formula  system  theory  remark  isotropic ⁸⁹Y hyperfine coupling a [MHz]  axial ⁸⁹Y hyperfine coupling b (A∥ = a + 2b) [MHz]
cubic Y2O3  Al atom occupying an Y lattice site (AlY), charge -1, spin 1/2, on the Y site with 6 O at a mean 2.28 Å, about C1 symmetry, nucleus: Y with 6 O at 2.22 to 2.38 Å, 3.83 Å from the atom with the most spin  PBEsol on HSE06 geometries  hardly checked against measurements for such a metal; the orbital term is left out, and may be large; the isotropic part lacks core polarization  -17.5  -1.75